{"formula": "Rh4TiCa2As3", "sg": "P-4m2", "xc": "DFT (r2SCAN)", "3d orbital population per Ti atom (occupied states)": 2.8, "occupied Ti 3d band center relative to the Fermi level [eV]": -2.28, "4d orbital population per Rh atom (occupied states)": 8.4, "occupied Rh 4d band center relative to the Fermi level [eV]": -2.94, "4s orbital population per As atom (occupied states)": 1.6, "occupied As 4s band center relative to the Fermi level [eV]": -12.13}
{"formula": "Na6HCl5", "sg": "C2/m", "xc": "DFT (r2SCAN)", "1s orbital population per H atom (occupied states)": 1.6, "mean energy of the filled hydrogen 1s states measured from the valence band edge [eV]": -0.09, "3p orbital population per Cl atom (occupied states)": 5.8, "mean energy of the filled chlorine 3p states measured from the valence band edge [eV]": -2.24}
{"formula": "PtPdCuS4", "sg": "Imma", "xc": "DFT (r2SCAN)", "3p orbital population per S atom (occupied states)": 4.5, "occupied S 3p band center relative to the Fermi level [eV]": -4.34}
{"formula": "AlIn2Ag8", "sg": "C2/m", "xc": "DFT (r2SCAN)", "4d orbital population per Ag atom (occupied states)": 9.8, "occupied Ag 4d band center relative to the Fermi level [eV]": -5.10, "5s orbital population per In atom (occupied states)": 1.4, "occupied In 5s band center relative to the Fermi level [eV]": -5.75, "5p orbital population per In atom (occupied states)": 2.5, "occupied In 5p band center relative to the Fermi level [eV]": -3.04}
{"formula": "AlPdNiZr", "sg": "P63mc", "xc": "DFT (r2SCAN)", "4d orbital population per Zr atom (occupied states)": 2.9, "occupied Zr 4d band center relative to the Fermi level [eV]": -2.36, "3d orbital population per Ni atom (occupied states)": 8.8, "occupied Ni 3d band center relative to the Fermi level [eV]": -1.93, "4d orbital population per Pd atom (occupied states)": 9.2, "occupied Pd 4d band center relative to the Fermi level [eV]": -3.99}
{"formula": "Sn3Nb12Ge", "sg": "Pmmm", "xc": "DFT (r2SCAN)", "4d orbital population per Nb atom (occupied states)": 4.3, "occupied Nb 4d band center relative to the Fermi level [eV]": -1.81, "5s orbital population per Sn atom (occupied states)": 1.2, "occupied Sn 5s band center relative to the Fermi level [eV]": -8.34, "5p orbital population per Sn atom (occupied states)": 2.8, "occupied Sn 5p band center relative to the Fermi level [eV]": -3.18}
{"formula": "MnCr7", "sg": "R-3m", "xc": "DFT (r2SCAN)", "3d orbital population per Cr atom (occupied states)": 5.0, "occupied Cr 3d band center relative to the Fermi level [eV]": -2.77, "3d orbital population per Mn atom (occupied states)": 5.6, "occupied Mn 3d band center relative to the Fermi level [eV]": -3.55}
{"formula": "Pt3MgCa3", "sg": "Cmcm", "xc": "DFT (r2SCAN)", "5d orbital population per Pt atom (occupied states)": 9.4, "occupied Pt 5d band center relative to the Fermi level [eV]": -3.12}
{"formula": "Ga2Co3Mo", "sg": "P4/mmm", "xc": "DFT (r2SCAN)", "4p orbital population per Ga atom (occupied states)": 2.5, "occupied Ga 4p band center relative to the Fermi level [eV]": -4.71}
{"formula": "Sc3ZnN", "sg": "R-3c", "xc": "DFT (r2SCAN)", "3d orbital population per Sc atom (occupied states)": 1.9, "occupied Sc 3d band center relative to the Fermi level [eV]": -1.90, "3d orbital population per Zn atom (occupied states)": 9.9, "occupied Zn 3d band center relative to the Fermi level [eV]": -6.88, "2p orbital population per N atom (occupied states)": 4.3, "occupied N 2p band center relative to the Fermi level [eV]": -4.30}
{"formula": "BaNb(PO4)2", "sg": "C2/m", "xc": "DFT (r2SCAN)", "5p orbital population per Ba atom (occupied states)": 6.0, "mean energy of the filled barium 5p states measured from the valence band edge [eV]": -13.15, "4d orbital population per Nb atom (occupied states)": 2.8, "mean energy of the filled niobium 4d states measured from the valence band edge [eV]": -5.16, "3p orbital population per P atom (occupied states)": 1.0, "mean energy of the filled phosphorus 3p states measured from the valence band edge [eV]": -7.91}
{"formula": "AgLiBr3", "sg": "Cc", "xc": "r2SCAN+rVV10", "4d orbital population per Ag atom (occupied states)": 9.6, "occupied Ag 4d band center relative to the Fermi level [eV]": -3.62, "4p orbital population per Br atom (occupied states)": 5.5, "occupied Br 4p band center relative to the Fermi level [eV]": -2.20}